Simulation summary

PET-MAD-S 1.6 (machine-learned potential) predicts that In4AlP3SbAs (Cc, #9) (ordering with P1 symmetry, 100% of pairs unlike) has an incompressibility of 60 GPa.